Calculated properties

NiMoF6 (R-3), +2.4% uniaxial strain along [0001] by M06-SX -> magnetic moment 0.00 μB per atom
CoIrRu (No. 156) by optB88-vdW -> magnetic moment 0.47 μB per atom
CrHgF6 (No. 148) by HSE06 -> magnetic moment 0.25 μB per atom
Gd2CN2O2 (P-3m1) by OFR2 -> magnetic moment 2.00 μB per atom
Mn2Cl2BrI (No. 160), +0.5% [0001] uniaxial strain by rev-vdW-DF2 -> magnetic moment 1.67 μB per atom
VMo3S8 (No. 187), under 1.5 GPa pressure by rev-vdW-DF2+SOC -> magnetic moment 0.05 μB per atom
MnSr2Ge2OS6 (No. 113), FM state by LDA+U -> magnetic moment 0.42 μB per atom
AlPt3Mn2 (No. 99) by mBEEF -> magnetic moment 1.34 μB per atom
Pt2V2Se5Te3 (No. 156), AFM stacking of FM (0001) layers by r2SCAN+D3(BJ) -> magnetic moment 0.00 μB per atom
NiCo4RhPt2 (No. 123) by rVV10 -> magnetic moment 1.19 μB per atom
Sn6Ru5Mn (No. 12) by PBEsol -> magnetic moment 0.41 μB per atom
InCrF6 (No. 148) by r2SCAN -> magnetic moment 0.38 μB per atom
MnCaCs2F6 (No. 123) by PBE+U -> magnetic moment 0.00 μB per atom
CoCdF5 (No. 71), FM state by r2SCAN -> magnetic moment 0.57 μB per atom
KMnAs (P4/nmm) by LDA (VWN) (remark: not the ground state) -> magnetic moment 0.59 μB per atom
Cu3SnO4 (No. 7) by PBEsol -> magnetic moment 0.13 μB per atom
Ni5Co (No. 12) by optB88-vdW -> magnetic moment 0.78 μB per atom
Pt2PuSi2 (No. 129), +1.5% biaxial strain parallel to (001), zero out-of-plane strain by vdW-DF2 (remark: not the ground state) -> magnetic moment 1.06 μB per atom
TiTa2HfO8 (No. 10), under 2.5 GPa pressure by HSE06 -> magnetic moment 0.17 μB per atom
Co2PdSiO4 (Fmm2), +1.5% biaxial strain in the (001) plane by PBEsol -> magnetic moment 0.75 μB per atom
PdMnP (No. 189), 120-degree spin ordering by r2SCAN -> magnetic moment 0.00 μB per atom
epsilon-triiron nitride, spin-parallel state by PBEsol -> magnetic moment 1.43 μB per atom; vs expt.: Fe3N (ε, P6322): saturation moment per atom = 1.49 μB (298 K)
ScIrCoGe (F-43m) by r2SCAN+rVV10 -> magnetic moment 0.26 μB per atom
Pd5CrP (No. 123) by r2SCAN -> magnetic moment 0.51 μB per atom
CdPrCsSe3 (No. 63), biaxial ε_∥ = -3%, (001) plane by PBEsol -> magnetic moment 0.33 μB per atom
PdCoFe2 (No. 65), biaxial ε_∥ = +1%, (001) plane by r2SCAN -> magnetic moment 1.99 μB per atom
CsCl-type CoSi (Pm-3m), -0.5% uniaxial strain along [111] by OFR2 -> magnetic moment 0.35 μB per atom
VTe (Cmcm), +1.2% uniaxial strain along [100] by LDA -> magnetic moment 0.00 μB per atom
CoLiCl3 (No. 36), AFM stacking of FM (001) layers by PBEsol+SOC -> magnetic moment 0.00 μB per atom
CuRu2Co (No. 123) by rSCAN -> magnetic moment 0.53 μB per atom
Mn3ScS4 (No. 166) by HSE06 -> magnetic moment 0.00 μB per atom
CoRu7 (No. 187) by r2SCAN -> magnetic moment 0.22 μB per atom